DFT results

## one N atom replacing one O atom in a-InGaZnO₄, at an O site originally bonded to Ga at 1.84 Å, Ga at 1.88 Å, Zn at 2.03 Å
r²SCAN results
remark: a learned potential made the glass; not checked against measurements, and a related check on crystals missed; one site in one model
reaction energy ΔE for V_O (charge 0) + ½N₂ → filled site (charge -1) with E_F at the conduction band minimum (negative if favourable): 0.35 eV
reaction energy ΔE for V_O (charge +2) + ½N₂ → filled site (charge -1) with E_F at the conduction band minimum (negative if favourable): 0.60 eV